First-principles data

O-vacancy defect near the interface of an amorphous HfO₂ film on amorphous InGaZn₄O₇, 0.6 Å deep in a-InGaZn₄O₇, measured from interface 1 by HISS (remark: one site in one model; one charge is only metastable; the glass itself may hold the carrier; a nearby site is lower; a lower state of another sort isn't counted; includes a wider rearrangement of the stack; a lower structure may be missing; the same calculation in HSE06 missed its lab check) → (+2/+1) charge transition level above the VBM of amorphous InGaZn₄O₇ 4.17 eV, (+2/0) charge transition level above the VBM of amorphous InGaZn₄O₇ 3.66 eV
an O vacancy with added 2 F near the interface of amorphous Al2O3 on amorphous InGaZn4O7, 1.9 Å into the amorphous Al2O3 from interface 1 by HISS (remark: one site in one model; the same calculation in HSE06 missed its lab check) → (+1/0) charge transition level above the VBM of amorphous InGaZn₄O₇ 1.06 eV